According to HSE06+D3(BJ), KScZr₂O₆ [Amm2] (on the lattice of KScTi2O6) has a computed band gap of 5.40 eV. At the LDA level, BiRuO3 [P4mm] shows a density of states within about 0.2 eV of the Fermi level of 0.527 states/eV per atom. According to HSE06@PBE, InGa₃Se₃S [P3m1] has a computed band gap of 1.41 eV. According to PBEsol, β-PbF₂ has a static permittivity of 29.5. Measurements on it find a static permittivity of 29 (fluorite, single crystal, 298 K).